{"compound": "NiAl3", "space_group": "Pnma", "system": "(101) surface, no spin", "method": "r2SCAN", "workfunction [eV]": 4.05}